Ca2CmSbO6 (Pc, No. 7)
functional: r2SCAN
absolute local spin moment on curium including SOC: 6.20 μB
total spin moment (SOC included): 6.84 μB per formula unit

C16H19FO (P21, No. 4)
functional: r2SCAN+rVV10
hole effective mass along [10−1]: 30 m0

SrMnFeC2 (I-4m2, No. 119)
functional: r2SCAN
average imaginary part of the interband relative permittivity (800–2500 nm): 18

ordered CdTe0.25Se0.75 (R3m, No. 160)
functional: GW (G0W0 from r2SCAN)
theoretical energy band gap: 1.16 eV